First-principles data

With HSE, we obtain for SbAsAg2Se4 [P2/m] (remark: doubtful: it includes the strain energy of another functional's geometry) a ΔE_mix vs. R-3m SbAgSe2 and R-3m AsAgSe2 of 12.93 meV/atom.